{"formula": "GeLi2Se4Zn", "sg": "No. 121", "case": "using the Li2ZnGeS4 cell parameters", "xc": "PBEsol", "remark": "doubtful", "conduction-band effective mass [m0]": 0.25}
{"formula": "C14H4Br6N4", "sg": "No. 2", "xc": "PET-MAD-S 1.6+D3(BJ) (machine-learned potential)", "volume [A^3/atom]": 15}